Calculations on ZnEt2 adsorbed on bare wurtzite ZnO(10-10) (coverage 0.54 per nm², intact) with r2SCAN+rVV10 (remark: at best metastable, as a reacted form is lower in r2SCAN+rVV10) yield a shortest Zn–Zn adsorbate–surface bond of 2.54 Å, a shortest bond from adsorbate C to surface Zn of 2.12 Å, a shortest bond from adsorbate Zn to surface O of 1.96 Å, a largest Zn-C bond length change, adsorbed minus free molecule of 0.271 Å and a largest C-H bond length change, adsorbed minus free molecule of 0.011 Å.
With r2SCAN+rVV10, we obtain for a shorted PbZr0.5Ti0.5O3-based FeCAP (P4mm phase, (001) orientation) with Ag(001) electrodes (17 cation planes thick, ending in (Zr,Ti)O2, ordered alloy, fcc Ag strained to fit the film, abrupt single-domain model) (remark: not checked against measurements; a band edge is near the Fermi level in r2SCAN+rVV10, so carriers may spill into the film) a normalized out-of-plane polarization P/P_bulk in the middle of the film of 86 %.
Calculations on atomic C adsorbed on Si-terminated Mo3Si(110) with rev-vdW-DF2 yield a net adsorbate charge (Bader partitioning of the electron density) of -1.45 e, a ΔΦ (after minus before adsorption) at one adsorbate per 1.35 nm² of 0.06 eV and a top harmonic vibrational frequency of the adsorbed species of 622 cm⁻¹.
With HSE06, we obtain for Pt on Si's site next to interstitial H in diamond cubic Si (Fd-3m) (charge 0, spin 1/2, about Cs symmetry, nucleus: H with 1 Pt at 1.62 Å, part of the defect, 1.62 Å from the atom with the most spin) a ¹H Fermi contact coupling of -11.3 MHz, a ¹H anisotropic hyperfine constant b (A∥ = a + 2b) of -2.00 MHz, an integrated spin magnetization in the atom's Voronoi volume of 0.014 electrons and a PAW-sphere s spin population of the atom of -0.003 electrons.